We ran r2SCAN with HSE06 band edges on the point defect $\mathrm{Pb_{Zr}}$ in antiferroelectric lead zirconate (in the growth limit that most favours this defect) and found that its formation energy in the 0 charge state with the Fermi level at the valence band maximum is 0.65 eV.
When the point defect $\mathrm{Te_{Ge}}$ in Ba1 Ge1 O6 Te1 (P312, no. 149) (in the growth limit that most favours this defect) is calculated with r2SCAN with HSE06 band edges (remark: further charges may be stable), the formation energy in the +2 charge state with the Fermi level at the valence band maximum is -4.61 eV, the formation energy in the +1 charge state with the Fermi level at the valence band maximum is -1.40 eV and the formation energy in the 0 charge state with the Fermi level at the valence band maximum is 1.67 eV.
We ran r2SCAN+rVV10 with HSE06 band edges on the point defect $\mathrm{W_{Bi}}$ in bismuth pentafluoride (BiF$_{5}$) (I4/m, no. 87) (assuming phase equilibrium with the bulk decomposition products) (remark: further charges may be stable) and found that its formation energy in the +1 charge state with the Fermi level at the valence band maximum is -1.39 eV.
We ran r2SCAN with HSE06 band edges on Cl on O's site in ZnO (P63mc) (site 2b at 1/3 2/3 0.29, in the growth that favours it most) (remark: further charges may be stable) and found that its formation energy in the 0 charge state with the Fermi level at the valence band maximum is 0.71 eV.